* tetragonal Cu2NiPbS4 in I-4: PBEsol formation energy per atom -0.28 eV/atom